DFT results

DD-PBE0 on HSE06 geometries run on c-Si, Sn_{Si}-V_{Si} pair, charge -1, spin 1/2, about C2h symmetry, nucleus: Si with 4 Si at 2.35 to 2.36 Å, 3.9 Å from the atom with the most spin, mean of 4 alike (remark: sensitive to the k-mesh; the isotropic part lacks core polarization) finished: isotropic part of the ²⁹Si hyperfine tensor = -6.56 MHz, anisotropic part b of the silicon-29 hyperfine interaction (where A∥ = a + 2b) = -2.28 MHz